First-principles data

Calculations on Fe2Si2Zr (space group I4/mmm) (element: Fe) with r2SCAN yield a ⁵⁷Fe ΔδIS (max − min over sites) of 0.00 mm/s and a ⁵⁷Fe quadrupole splitting of 0.25 mm/s.
With r2SCAN, we obtain for B2 FeV (element: Fe) a ⁵⁷Fe ΔδIS (max − min over sites) of 0.00 mm/s and a ⁵⁷Fe quadrupole splitting of 0.00 mm/s.